Computed values

Task: estimate the DFT-PBEsol result for Zn4W2Ti3Sc3 (I4/mmm).
Answer: formation energy -0.11 eV per atom